Simulation summary

With r2SCAN meta-GGA, we obtain for the Pt2Ti3Zn (1 0 0) surface (Pmma) a work function of 4.5 eV.
Calculations on the (151) surface of LiMg3Hg (Cmcm) with r2SCAN meta-GGA yield a work function of 3.9 eV.